When LaNiO2(O2) (P-1) is calculated with r2SCAN+U, quasi-harmonic to first order, the mean linear thermal expansion at 300 K by r2SCAN+U is 7.6 10⁻⁶/K, the mean linear thermal expansion from 300 to 1000 K by r2SCAN+U is 8.8 10⁻⁶/K, the mean Grüneisen parameter at 300 K by r2SCAN+U is 0.97 and the thermal pressure coefficient at 300 K by r2SCAN+U is 2.40 MPa/K.
When lead nickelate (R3c) is calculated with r2SCAN+U, quasi-harmonic to first order, the mean linear thermal expansion at 300 K by r2SCAN+U is 7.7 10⁻⁶/K, the mean linear thermal expansion from 300 to 1000 K by r2SCAN+U is 9.2 10⁻⁶/K, the mean Grüneisen parameter at 300 K by r2SCAN+U is 1.18 and the thermal pressure coefficient at 300 K by r2SCAN+U is 3.33 MPa/K.
We ran r2SCAN+U, quasi-harmonic to first order on CoAs2O4 (P42/mbc) and found that its mean linear thermal expansion at 300 K by r2SCAN+U is 9.9 10⁻⁶/K, its mean linear thermal expansion from 300 to 1000 K by r2SCAN+U is 11.5 10⁻⁶/K, its mean Grüneisen parameter at 300 K by r2SCAN+U is 0.82 and its thermal pressure coefficient at 300 K by r2SCAN+U is 1.86 MPa/K.
We ran r2SCAN+U, quasi-harmonic to first order on AlWO4 (P21/c) and found that its mean linear thermal expansion at 300 K by r2SCAN+U is 4.1 10⁻⁶/K, its mean linear thermal expansion from 300 to 1000 K by r2SCAN+U is 5.7 10⁻⁶/K, its mean Grüneisen parameter at 300 K by r2SCAN+U is 1.13 and its thermal pressure coefficient at 300 K by r2SCAN+U is 3.23 MPa/K.